DFT results

Formula & Space group & System & Method & Calculated electronic band gap [eV] \\
\hline
NbWMoSe6 & P3m1, trigonal & - & HSE06 & 0.00 \\
Fe3B (triiron boride) & Pnma, orthorhombic & (010) in-plane biaxial strain of +2% & PBEsol+DMFT & 0.00 \\